Simulation summary

We ran r²SCAN + T-matrix and Boltzmann transport on a barium-on-gallium substitution in β-Ga2O3 (C2/m) (tetrahedral Ga position, defect charge -1, defect conc. 1E20/cm³, carrier–phonon scattering omitted) (remark: this method missed its lab check on dopants that give free carriers) and found that its ⟨τph-def⁻¹⟩ at 1.5 THz (mass difference only) is 0.50 ns⁻¹, its ⟨τph-def⁻¹⟩ at 2 THz (mass difference only) is 2.5 ns⁻¹, its ⟨τph-def⁻¹⟩ at 3 THz (mass difference only) is 32 ns⁻¹, its ⟨τph-def⁻¹⟩ at 4 THz (mass difference only) is 33 ns⁻¹ and its ⟨τph-def⁻¹⟩ at 6 THz (mass difference only) is 20 ns⁻¹.
When a rhodium-on-silicon substitution in zinc-blende GeSi (ordered host, 1×10²⁰ defects per cm³ in charge state 0, spin 2S = 1) is calculated with r²SCAN + T-matrix and Boltzmann transport (remark: this method missed its lab check; leaves out scattering by the defect's spin or reorientation; rough, as its electronic state depends on the k-points; the real, disordered material conducts heat much less well), the ⟨τph-def⁻¹⟩ at 0.5 THz (mass difference only) is 0.011 ns⁻¹, the ⟨τph-def⁻¹⟩ at 1 THz (mass difference only) is 0.20 ns⁻¹, the ⟨τph-def⁻¹⟩ at 1.5 THz (mass difference only) is 1.5 ns⁻¹, the ⟨τph-def⁻¹⟩ at 2 THz (mass difference only) is 9.8 ns⁻¹, the ⟨τph-def⁻¹⟩ at 3 THz (mass difference only) is 45 ns⁻¹ and the ⟨τph-def⁻¹⟩ at 4 THz (mass difference only) is 21 ns⁻¹.
When a calcium-on-indium substitution in bixbyite In2O3 (Ia-3) (indium site of C2 point symmetry, charge q = +1, scattering from mobile carriers omitted, [defect] = 1 × 10²⁶ m⁻³) is calculated with HSE06 (partly with r²SCAN force constants) + T-matrix and Boltzmann transport (remark: the same calculation in r2SCAN missed its lab check on dopants that give free carriers), the ⟨τph-def⁻¹⟩ at 0.5 THz (mass difference only) is 0.0061 ns⁻¹, the ⟨τph-def⁻¹⟩ at 1 THz (mass difference only) is 0.092 ns⁻¹, the ⟨τph-def⁻¹⟩ at 1.5 THz (mass difference only) is 0.45 ns⁻¹, the ⟨τph-def⁻¹⟩ at 2 THz (mass difference only) is 1.4 ns⁻¹, the ⟨τph-def⁻¹⟩ at 3 THz (mass difference only) is 7.2 ns⁻¹ and the ⟨τph-def⁻¹⟩ at 4 THz (mass difference only) is 28 ns⁻¹.
When N on O's site in ZnInGaO4 (R3m) (ordered model, (3 Ga + 1 Zn)-coordinated O site, charge -1, no free-carrier scattering, 1e20 defects/cm³) is calculated with PBEsol (partly with r²SCAN force constants) + T-matrix and Boltzmann transport (remark: the same calculation in r2SCAN missed its lab check on dopants that give free carriers; the real, disordered material conducts heat much less well), the ⟨τph-def⁻¹⟩ at 1.5 THz (mass difference only) is 0.00043 ns⁻¹.
We ran PBEsol (partly with r²SCAN force constants) + T-matrix and Boltzmann transport on a phosphorus-on-beryllium substitution in α-BeO (charge state +1, free-carrier scattering neglected, defect concentration 1 × 10²⁰ cm⁻³) (remark: the same calculation in r2SCAN missed its lab check on dopants that give free carriers; from a small supercell, whose images affect the defect strongly; rough, as an atom is too loosely held to be harmonic) and found that its ⟨τph-def⁻¹⟩ at 3 THz (mass difference only) is 0.38 ns⁻¹, its ⟨τph-def⁻¹⟩ at 4 THz (mass difference only) is 1.4 ns⁻¹, its ⟨τph-def⁻¹⟩ at 6 THz (mass difference only) is 14 ns⁻¹, its ⟨τph-def⁻¹⟩ at 8 THz (mass difference only) is 94 ns⁻¹, its ⟨τph-def⁻¹⟩ at 12 THz (mass difference only) is 52 ns⁻¹ and its ⟨τph-def⁻¹⟩ at 16 THz (mass difference only) is 79 ns⁻¹.
We ran HSE06 (partly with r²SCAN force constants) + T-matrix and Boltzmann transport on a tungsten-on-germanium substitution in tetragonal GeO2 (charge state +2, free-carrier scattering neglected, defect concentration 1 × 10²⁰ cm⁻³) (remark: the same calculation in r2SCAN missed its lab check on dopants that give free carriers) and found that its ⟨τph-def⁻¹⟩ at 1.5 THz (mass difference only) is 0.46 ns⁻¹, its ⟨τph-def⁻¹⟩ at 2 THz (mass difference only) is 1.8 ns⁻¹, its ⟨τph-def⁻¹⟩ at 3 THz (mass difference only) is 24 ns⁻¹, its ⟨τph-def⁻¹⟩ at 4 THz (mass difference only) is 130 ns⁻¹, its ⟨τph-def⁻¹⟩ at 6 THz (mass difference only) is 46 ns⁻¹ and its ⟨τph-def⁻¹⟩ at 8 THz (mass difference only) is 31 ns⁻¹.
When a boron-on-oxygen substitution in wurtzite ZnO (P6_3mc) (1E20 defects/cm3 of charge +3, B shifted off its lattice site (interstitial-like, adjacent vacancy), phonon scattering by carriers not included) is calculated with r²SCAN + T-matrix and Boltzmann transport (remark: this method missed its lab check on dopants that give free carriers; the longest shear waves are probably too slow), the ⟨τph-def⁻¹⟩ at 0.5 THz (mass difference only) is 7.5e-05 ns⁻¹ and the ⟨τph-def⁻¹⟩ at 1 THz (mass difference only) is 0.0011 ns⁻¹.
We ran PBEsol (partly with r²SCAN force constants) + T-matrix and Boltzmann transport on a fluorine-on-selenium substitution in zinc-blende ZnSe (F-43m) (off-centre F configuration, q = +1, n_def = 1 × 10^20 cm^-3, phonon–electron scattering omitted) (remark: the same calculation in r2SCAN missed its lab check on dopants that give free carriers; rough, as a distortion around the defect is nearly unstable) and found that its ⟨τph-def⁻¹⟩ at 0.5 THz (mass difference only) is 0.016 ns⁻¹, its ⟨τph-def⁻¹⟩ at 1 THz (mass difference only) is 0.28 ns⁻¹, its ⟨τph-def⁻¹⟩ at 1.5 THz (mass difference only) is 1.9 ns⁻¹, its ⟨τph-def⁻¹⟩ at 2 THz (mass difference only) is 9.6 ns⁻¹ and its ⟨τph-def⁻¹⟩ at 3 THz (mass difference only) is 21 ns⁻¹.
We ran PBEsol (partly with r²SCAN force constants) + T-matrix and Boltzmann transport on a cobalt-on-tin substitution in rutile SnO2 (P4_2/mnm) (neutral charge state, 1 unpaired electron, defect concentration 1 × 10²⁰ cm⁻³) (remark: the same calculation in r2SCAN missed its lab check; leaves out scattering by the defect's spin or reorientation; sensitive to a small gap between the defect's levels) and found that its ⟨τph-def⁻¹⟩ at 1.5 THz (mass difference only) is 0.23 ns⁻¹, its ⟨τph-def⁻¹⟩ at 2 THz (mass difference only) is 0.82 ns⁻¹, its ⟨τph-def⁻¹⟩ at 3 THz (mass difference only) is 6.5 ns⁻¹, its ⟨τph-def⁻¹⟩ at 4 THz (mass difference only) is 26 ns⁻¹, its ⟨τph-def⁻¹⟩ at 6 THz (mass difference only) is 28 ns⁻¹ and its ⟨τph-def⁻¹⟩ at 8 THz (mass difference only) is 51 ns⁻¹.
We ran HSE06 (partly with r²SCAN force constants) + T-matrix and Boltzmann transport on a germanium-on-zirconium substitution in baddeleyite (ZrO2) (neutral, defect concentration 1 × 10²⁰ cm⁻³) (remark: the same calculation in r2SCAN missed its lab check; the host's anharmonic force constants fit less well than usual) and found that its ⟨τph-def⁻¹⟩ at 1.5 THz (mass difference only) is 0.020 ns⁻¹, its ⟨τph-def⁻¹⟩ at 2 THz (mass difference only) is 0.065 ns⁻¹, its ⟨τph-def⁻¹⟩ at 3 THz (mass difference only) is 0.46 ns⁻¹, its ⟨τph-def⁻¹⟩ at 4 THz (mass difference only) is 1.7 ns⁻¹, its ⟨τph-def⁻¹⟩ at 6 THz (mass difference only) is 5.8 ns⁻¹ and its ⟨τph-def⁻¹⟩ at 8 THz (mass difference only) is 6.0 ns⁻¹.
When a chromium-on-indium substitution in cubic InAs (F-43m) (defect charge +1, spin moment 2 μB, concentration 1·10²⁰ cm⁻³, neglecting scattering by free electrons and holes) is calculated with r²SCAN + T-matrix and Boltzmann transport (remark: this method missed its lab check on dopants that give free carriers; leaves out scattering by the defect's spin or reorientation; the host's gap nearly or wholly closes in this functional), the ⟨τph-def⁻¹⟩ at 0.5 THz (mass difference only) is 0.019 ns⁻¹, the ⟨τph-def⁻¹⟩ at 1 THz (mass difference only) is 0.43 ns⁻¹, the ⟨τph-def⁻¹⟩ at 1.5 THz (mass difference only) is 5.5 ns⁻¹ and the ⟨τph-def⁻¹⟩ at 2 THz (mass difference only) is 22 ns⁻¹.
We ran r²SCAN + T-matrix and Boltzmann transport on H on C's site in 4H-SiC (P63mc) (4H polytype, quasi-cubic (k) C site, charge -1, H relaxed off the site, no free-carrier scattering, 1e20 defects/cm³) (remark: this method missed its lab check on dopants that give free carriers; rough, as a distortion around the defect is nearly unstable) and found that its ⟨τph-def⁻¹⟩ at 2 THz (mass difference only) is 0.010 ns⁻¹, its ⟨τph-def⁻¹⟩ at 3 THz (mass difference only) is 0.051 ns⁻¹, its ⟨τph-def⁻¹⟩ at 4 THz (mass difference only) is 0.16 ns⁻¹, its ⟨τph-def⁻¹⟩ at 6 THz (mass difference only) is 0.79 ns⁻¹, its ⟨τph-def⁻¹⟩ at 8 THz (mass difference only) is 2.6 ns⁻¹ and its ⟨τph-def⁻¹⟩ at 12 THz (mass difference only) is 5.8 ns⁻¹.
We ran r²SCAN + T-matrix and Boltzmann transport on a sodium-on-gallium substitution in wurtzite GaN (P6_3mc) (defect charge +1, spin moment 3 μB, concentration 1·10²⁰ cm⁻³, neglecting scattering by free electrons and holes) (remark: this method missed its lab check on dopants that give free carriers; leaves out scattering by the defect's spin or reorientation; the change in the bonds probably reaches beyond the atoms calculated; sensitive to a small gap between the defect's levels) and found that its ⟨τph-def⁻¹⟩ at 1 THz (mass difference only) is 0.020 ns⁻¹, its ⟨τph-def⁻¹⟩ at 1.5 THz (mass difference only) is 0.097 ns⁻¹, its ⟨τph-def⁻¹⟩ at 2 THz (mass difference only) is 0.30 ns⁻¹, its ⟨τph-def⁻¹⟩ at 3 THz (mass difference only) is 1.5 ns⁻¹, its ⟨τph-def⁻¹⟩ at 4 THz (mass difference only) is 5.1 ns⁻¹ and its ⟨τph-def⁻¹⟩ at 6 THz (mass difference only) is 38 ns⁻¹.
When an arsenic-on-aluminum substitution in w-AlN (q = -1, 1 unpaired spin, defect density 1e20 cm⁻³, without phonon-carrier scattering) is calculated with HSE06 (partly with r²SCAN force constants) + T-matrix and Boltzmann transport (remark: the same calculation in r2SCAN missed its lab check on dopants that give free carriers; leaves out scattering by the defect's spin or reorientation; from a small supercell, whose images affect the defect strongly), the ⟨τph-def⁻¹⟩ at 2 THz (mass difference only) is 0.44 ns⁻¹, the ⟨τph-def⁻¹⟩ at 3 THz (mass difference only) is 3.0 ns⁻¹, the ⟨τph-def⁻¹⟩ at 4 THz (mass difference only) is 15 ns⁻¹, the ⟨τph-def⁻¹⟩ at 6 THz (mass difference only) is 170 ns⁻¹, the ⟨τph-def⁻¹⟩ at 8 THz (mass difference only) is 60 ns⁻¹ and the ⟨τph-def⁻¹⟩ at 12 THz (mass difference only) is 56 ns⁻¹.
We ran r²SCAN + T-matrix and Boltzmann transport on a chlorine-on-phosphorus substitution in zinc-blende GaP (neutral charge state, relaxed off-site Cl, defect density 1e20 cm^-3) (remark: this method missed its lab check; rough, as an atom is too loosely held to be harmonic) and found that its ⟨τph-def⁻¹⟩ at 0.5 THz (mass difference only) is 3.7e-05 ns⁻¹, its ⟨τph-def⁻¹⟩ at 1 THz (mass difference only) is 0.00065 ns⁻¹, its ⟨τph-def⁻¹⟩ at 1.5 THz (mass difference only) is 0.0038 ns⁻¹, its ⟨τph-def⁻¹⟩ at 2 THz (mass difference only) is 0.016 ns⁻¹ and its ⟨τph-def⁻¹⟩ at 3 THz (mass difference only) is 0.16 ns⁻¹.